Calculated properties

MACE-MPA-0 (machine-learned potential) gives a neutral missing Li atom in CsLiI2 (P4/nmm) (64-atom cell, from the pure elements) an E_f of 1.5 eV. rev-vdW-DF2 gives a neutral missing Pd atom in ZrPdTe4 (P-3m1) (24-atom cell, from the pure elements) an E_f of 2.2 eV. r²SCAN predicts that a neutral missing C atom in TaAl2C2 (P6_3/mmc) (40-atom cell, from the pure elements) (remark: doubtful: it includes the strain energy of another functional's geometry) has an E_f of 1.3 eV. GGA-PBEsol predicts that a neutral In-on-Pt antisite (site 2 of 3) in La2Pt4InSi3 (P-4m2) (30-atom cell, from the pure elements) has an E_f of 1.6 eV. r²SCAN predicts that a neutral missing Pd atom in PdCuSn4 (Fmmm) (24-atom cell, from the pure elements) has an E_f of 1.2 eV. SCAN+rVV10 gives a neutral interstitial O atom in Ag3GaBi3S8 (R-3m) (30-atom cell, from the pure elements) (remark: doubtful: it includes the strain energy of another functional's geometry) an E_f of -0.9 eV. HSE06 gives a neutral interstitial N atom in La4Si3 (I-43d) (28-atom cell, La-rich) (remark: doubtful: it includes the strain energy of another functional's geometry) an E_f of -0.8 eV. PET-OMat-S (machine-learned potential) gives a neutral Zr-on-Ti antisite (site 3 of 3) in Zr2Ti3NbN6 (Pm) (24-atom cell, from the pure elements) an E_f of 0.1 eV. r²SCAN predicts that a neutral Mo-on-Cr antisite in Mo4Cr (I4/m) (25-atom cell, Mo-rich) has an E_f of 0.1 eV. SevenNet-l3i5 (machine-learned potential) predicts that a neutral missing Ti atom (site 2 of 2) in Ti3Pt3GeSi2 (Imm2) (36-atom cell, from the pure elements) has an E_f of 2.8 eV. r2SCAN+SOC predicts that a neutral missing Ir atom in ZrIrIn5 (P4/mmm) (28-atom cell, from the pure elements) has an E_f of 1.2 eV. GGA-PBEsol gives a neutral C vacancy in Ta2PdC (R-3m) (28-atom cell, from the pure elements) an E_f of 2.4 eV. r2SCAN+D3(BJ) gives a neutral Ba vacancy (13-fold site) in Ba2SrMg (P4mm) (32-atom cell, from the pure elements) (remark: doubtful: it includes the strain energy of another functional's geometry) an E_f of 1.5 eV. vdW-DF3-opt2 gives a neutral Sb-on-Te antisite (site 2 of 3) in SbGaTe3 (P-1) (30-atom cell, from the pure elements) (remark: doubtful: it includes the strain energy of another functional's geometry) an E_f of 0.8 eV. r²SCAN gives a neutral missing Ca atom in CaAu2 (Imma) (24-atom cell, Ca-rich) an E_f of 3.2 eV. PET-OMAD-S (machine-learned potential) gives a neutral missing Zn atom (next to 4 Ir, 1 Sr and 5 Zn) in SrIr5Zn7 (C2) (26-atom cell, from the pure elements) an E_f of 1.5 eV. r²SCAN gives a neutral Ni vacancy in MgRh4NiIn2 (P4/mmm) (32-atom cell, from the pure elements) an E_f of 1.6 eV. GGA-PBEsol predicts that a neutral missing Ti atom in Zr2TiC2 (C2/m) (30-atom cell, from the pure elements) has an E_f of 4.8 eV. GGA-PBEsol gives a neutral native Y interstitial in YB (R-3m) (28-atom cell, B-rich) an E_f of 5.1 eV. OFR2 predicts that a neutral Si-on-Al antisite (3-fold site) in Hf2Al2Si2C5 (R3m) (44-atom cell, from the pure elements) (remark: doubtful: it includes the strain energy of another functional's geometry) has an E_f of 1.6 eV. PET-OMAD-S (machine-learned potential) predicts that a neutral interstitial Li atom in ScInN2 (Pmmm) (24-atom cell, from the pure elements) has an E_f of 1.8 eV. r²SCAN predicts that a neutral missing Pd atom (12-fold site) in CaLaPd5As2 (P4/mmm) (36-atom cell, from the pure elements) has an E_f of 0.6 eV. LDA predicts that a neutral missing Y atom (20-fold site) in YCuAl2 (C2/m) (36-atom cell, from the pure elements) (remark: doubtful: it includes the strain energy of another functional's geometry) has an E_f of 4.0 eV. r2SCAN+D3(BJ) gives a neutral missing Zn atom (site 2 of 7) in HgZn7SeTe7 (Pm) (32-atom cell, from the pure elements) an E_f of 2.4 eV.